First-principles data

* monoclinic InAl7N8 (indium aluminum nitride) in #8, substitutional K impurity at the Al site (KAl), an ordered alloy, on the 2a site with 4 N neighbours at a mean 1.91 Å: DD-RSH-CAM shortest K–N bond length, q = 0 2.37 angstrom, displacement of K from the lattice site in charge state 0 0.14 angstrom